DFT results

Ba3Ge2P4 (P21/c) / a learned potential, harmonic, on a structure that the potential relaxed and DFT didn't / lowest Γ-point optical phonon frequency from a machine-learned potential (negative if imaginary): 38 cm^-1 / ML-potential frequency of the top Gamma-point phonon excluding the LO shift: 338 cm^-1 / lowest phonon frequency at cell-doubling wavevectors from a machine-learning potential (negative if imaginary): 20 cm^-1 / largest imaginary phonon frequency from a machine-learning potential (given as negative, 0 if none): 0 cm^-1 / phonon ω_max (MLIP): 362 cm^-1 / average phonon frequency from a machine-learning interatomic potential: 174 cm^-1
InAlTe3 (Cc) / a learned potential, harmonic, on a structure that the potential relaxed and DFT didn't / lowest Γ-point optical phonon frequency from a machine-learned potential (negative if imaginary): 39 cm^-1 / ML-potential frequency of the top Gamma-point phonon excluding the LO shift: 356 cm^-1 / lowest phonon frequency at cell-doubling wavevectors from a machine-learning potential (negative if imaginary): 28 cm^-1 / largest imaginary phonon frequency from a machine-learning potential (given as negative, 0 if none): 0 cm^-1 / phonon ω_max (MLIP): 372 cm^-1 / average phonon frequency from a machine-learning interatomic potential: 141 cm^-1